At the r²SCAN level, AcTiAsO2 [Cmcm] shows a shear modulus of 69.2 GPa, a Young's modulus of 175 GPa, a Poisson ratio of 0.26, a density of 7.48 g/cm³, a hydrostatic bulk modulus of 122 GPa and a universal anisotropy index of 0.25.